Simulation summary

We ran SevenNet-l3i5 (machine-learned potential) on CaAuAs [P63mc] (remark: without LO-TO splitting) and found that its highest phonon wavenumber at q = 0 (without LO–TO splitting) is 163 cm-1.
We ran r2SCAN+rVV10 on PbFe4As10O22 [P-1] (-1% biaxial strain in the (001) plane) (remark: not the ground state; without LO-TO splitting) and found that its highest phonon wavenumber at q = 0 (without LO–TO splitting) is 806 cm-1.
We ran PET-OMat-S+D3(BJ) (machine-learned potential) on monoclinic HSbSe<sub>2</sub> [C2/m] (remark: without LO-TO splitting) and found that its highest phonon wavenumber at q = 0 (without LO–TO splitting) is 2224 cm-1.
When trigonal Ta<sub>3</sub>Co<sub>3</sub>Cu<sub>4</sub> [P3m1] is calculated with EAM (force field) (remark: without LO-TO splitting), the highest phonon wavenumber at q = 0 (without LO–TO splitting) is 286 cm-1.